Calculated properties

At the DFT (PBEsol) level, the W impurity in a Σ7 [1̄11](321) symmetric tilt boundary of BCC Mo (boundary loaded with 1.08 solute atoms per nm²) (remark: the same calculation in r2SCAN missed its lab check; the solute's site lies off the boundary plane) shows a minimum segregation energy over all sites, relative to the most stable bulk Mo site (negative if bound) of 0.03 eV. At the r2SCAN meta-GGA level, O diffusion along the coincidence interface of Mo(110) with Ti-terminated TiN(111) (14:13 coincidence cell, rotation angle 0.8°, TiN strained by 0.2% and -2.7%) (remark: this method missed its lab check; an idealized interface) shows a solute segregation energy from the preferred site in bulk molybdenum (negative for binding) of -3.35 eV.